[transition-state theory on optB88-vdW//r2SCAN+rVV10] amorphous SiO2 with 4.1 OH per nm², bis(cyclopentadienyl)ruthenium adsorbed, 1.45 nm² cell, gas at 10 Pa (remark: not checked against measurements; one patch of a glass that a learned potential made; the slab has a lower form): log10(θ) at adsorption-desorption equilibrium for the intact molecule, 250 °C, reactions ignored = -2.5
[transition-state theory on rev-vdW-DF2//r2SCAN+rVV10] amorphous Si3N4 with 4.3 NH2 and 4.3 NH per nm², tetrakis(tert-butoxo)hafnium adsorbed on a full inhibitor layer of acetic acid (bound by AcOH + NH2* → C2H3O2* + NH3; 4.3 per nm²), less one molecule per cell,, 1.16 nm² cell, gas at 10 Pa (remark: not checked against measurements; crowded by its periodic images; one patch of a glass that a learned potential made; the slab has a lower form; with estimated vibrations): log10(θ) at adsorption-desorption equilibrium for the intact molecule, 250 °C, reactions ignored = -11.4
[transition-state theory on r2SCAN+rVV10] pristine TiN(100), bis(ethylbenzene)molybdenum adsorbed on a full inhibitor layer of bis(dimethylamino)dimethylsilane (bound by SiMe2(NMe2)2 → SiC4H12N* + C2H6N*; 1.1 per nm²), 1.78 nm² supercell, gas pressure 10 Pa (remark: not checked against measurements; a structure isn't fully relaxed; with estimated vibrations): log10(θ) at adsorption-desorption equilibrium for the intact molecule, 250 °C, reactions ignored = -7.4
[transition-state theory on optB88-vdW//r2SCAN+rVV10] bare Ru(0001) slab, triisobutylaluminium adsorbed, 1.57 nm² supercell, gas pressure 10 Pa (remark: not checked against measurements): log10(θ) at adsorption-desorption equilibrium for the intact molecule, 250 °C, reactions ignored = 0.0
[transition-state theory on optB88-vdW//r2SCAN+rVV10] amorphous Al2O3 with 7.2 OH/nm², Mo(CO)6 adsorbed on a full inhibitor layer of butyltrihydroxysilane (bound by Si(nBu)(OH)3 + OH* → SiC4H11O3* + H2O; 3.6 per nm²), less one molecule per cell,, 1.11 nm² supercell, gas pressure 10 Pa (remark: not checked against measurements; one patch of a glass that a learned potential made; the reference layer relaxed to a lower form; the slab has a lower form; with estimated vibrations): log10(θ) at adsorption-desorption equilibrium for the intact molecule, 250 °C, reactions ignored = -4.4
[transition-state theory on r2SCAN+rVV10] bare W(110) slab, tetrakis(dimethylamido)hafnium adsorbed on a full inhibitor layer of methanethiol (bound by MeSH → CH3S* + ½ H2; 8.1 per nm²), less one molecule per cell,, 1.48 nm² supercell, gas pressure 10 Pa (remark: not checked against measurements; the reference layer relaxed to a lower form; with estimated vibrations): log10(θ) at adsorption-desorption equilibrium for the intact molecule, 250 °C, reactions ignored = -8.2